DFT results

DFT-r2SCAN run on La4Co3C5 [C2/m] finished: elastic constant (C11) = 178 GPa, elastic constant (C12) = 48.4 GPa, elastic constant (C13) = 102 GPa, elastic constant (C22) = 162 GPa, elastic constant (C23) = 49.7 GPa, elastic constant (C33) = 114 GPa